Calculations on the gas-phase oxidative addition MoHCp(CO)2 + CH4 → MoH2(CH3)Cp(CO)2 with r2SCAN-D4//ωB97X-D3(BJ) (remark: the same calculation in ωB97M-V missed its lab check on activation energies) yield a H(TS) − H(separated reactants) at 298 K on the singlet (S = 0) surface of -0.9 kJ/mol.
With HSE06 on r2SCAN geometries, we obtain for an O atom (neighbours Ga at 1.87 Å (which has 3 O), In at 2.14 Å (5 O), In at 2.28 Å (6 O), In at 2.49 Å (5 O); 2.58 Å from the defect) at an O vacancy with one H 3.4 Å away (charge 0; as H on metal; the missing O was bonded to 2 In and 2 Ga; the metals nearest to the vacant site are Ga at 1.9 Å, In at 2.0 Å, Zn at 2.2 Å, Ga at 2.9 Å and Zn at 3.7 Å) in non-crystalline In–Ga–Zn oxide with [In]:[Ga]:[Zn] = 3:2:1 (remark: not checked against measurements; a learned potential made the glass; this form is never the stable one in HSE06) a ¹⁷O Fermi contact term of -69.0 MHz, a ¹⁷O hyperfine tensor eigenvalue closest to zero of -44.0 MHz, a ¹⁷O hyperfine principal value (intermediate in magnitude) of -44.0 MHz and a principal ¹⁷O hyperfine coupling constant of largest magnitude of -120 MHz.
Calculations on a surface Zr atom (bonded to 6 O and H; 1.4 Å below the adsorbate-free surface's top heavy atom; one of 3 alike) beside intact adsorbed Si2H6 on bare (-111) surface of monoclinic ZrO2 (areal coverage of 0.75 per square nanometer) with PBEsol ΔSCF on r2SCAN+rVV10 geometries (remark: its lab check passed, but had no case like this; at best metastable, as a reacted form is lower; less sure, as electrons probably drifted into a level that the hole pulls down; less sure for a transition metal in a compound) yield a Zr 3d5/2 core-level shift with respect to the substrate line of -0.11 eV.
Calculations on a freestanding (112) thin film (t = 0.91 nm) of Al3Ti (I4/mmm) (D0₂₂ structure, 4 atomic layers, 300 K, current along [1-10]) with r2SCAN (remark: not checked against measurements; magnetic here, unlike the bulk, perhaps spuriously; functionals differ widely on its moments) yield a ballistic conductance per unit width of 4.46 G₀/nm, a ballistic conductance per unit cross-sectional area of 0.378 ×10¹⁵ S/m², a ballistic conductance per area normalized to the bulk value of 0.766, a conductivity normalised by its bulk value at the same constant τ of 0.456 and a ratio of majority-spin to total ballistic conductance of 49 %.